Computed values

According to r²SCAN+rVV10, CdGaPS [#160] has an energy of formation of -0.6 eV per atom.
As measured, Ga2S3 (Cc) has a formation enthalpy of -516.3 kJ/mol (298 K). At the HSE06 hybrid DFT level, α′-Ga₂S₃ [#9] shows an energy of formation of -0.8 eV per atom.
At the r2SCAN meta-GGA level, YOsAl₂ [#63] shows an energy of formation of -0.5 eV per atom.
According to r2SCAN meta-GGA, AcPd₃Be₂ [#191] has an energy of formation of -0.7 eV per atom.
According to r2SCAN meta-GGA, PdAsS [P213] has an energy of formation of -0.4 eV per atom.
According to HSEsol, BaMg₁₆Zn₁₅Te₃₂ [#5] has an energy of formation of -0.8 eV per atom.
As measured, Ba2Si3O8 (P21/c) has a formation enthalpy of -3.3364 eV/atom (298 K). At the r2SCAN meta-GGA level, Ba₂Si₃O₈ [#14] shows an energy of formation of -3.2 eV per atom.
At the B3LYP level, Bi₅GaSi₆O₂₁ [#1] shows an energy of formation of -2.2 eV per atom.
At the r2SCAN meta-GGA level, Ba₃V₂O₈ [#166] shows an energy of formation of -3.1 eV per atom.
At the r2SCAN meta-GGA level, Co₃Ga₂Ge₂ [#166] shows an energy of formation of -0.1 eV per atom.
At the r2SCAN meta-GGA level, Na₂B₄N₅H [#62] shows an energy of formation of -1.0 eV per atom.
According to r²SCAN+rVV10, MgSnF4 [C2] has an energy of formation of -3.1 eV per atom.